DFT results

wurtzite GaN in P63mc, Pb on Ga's site, charge 0, spin 1/2, about C3v symmetry, nucleus: Ga with 4 N at 1.92 to 1.95 Å, 1.92 Å from the atom with the most spin, mean of 3 alike by HSE06 -> e²qQ/h for ⁶⁹Ga -6.89 MHz, η_EFG 0.06, N↑ − N↓ in the atom's Voronoi cell -0.001 electrons, s-orbital spin population in the atom's PAW sphere -0.001 electrons, PAW-sphere p spin population of the atom -0.001 electrons
beta-Ga2O3, substitutional Br impurity at the O site (BrO), charge +2, spin 1/2, on the O site with 3 Ga at a mean 1.91 Å, about C1 symmetry, nucleus: Ga with 6 O at 1.90 to 2.08 Å, 2.08 Å from the atom with the most spin by DD-PBE0 on HSE06 geometries (remark: this charge is never the stable one) -> e²qQ/h for ⁶⁹Ga 14.0 MHz, N↑ − N↓ in the atom's Voronoi cell -0.005 electrons